DFT results

interfacial In dangling bond backed by two As and one O, with H added, in Al2O3 on In-terminated InAs(001), 0.5 Å into the InAs from interface 2, the lower cation-terminated (001) face of InAs against Al2O3 by HSE06 (remark: one site in one model; a nearby site is lower; a lower state of another sort isn't counted; a lower structure may be missing; not checked against measurements) → H dissociation energy to an interstitial site 7.0 Å into InAs, EF at EV of InAs (positive if bound) -0.38 eV, energy to release H into an interstitial site 7.0 Å into InAs, Fermi level mid-gap in InAs -0.14 eV, binding energy (positive if bound) relative to interstitial H 7.0 Å into the InAs, Fermi level at the CBM of InAs 0.11 eV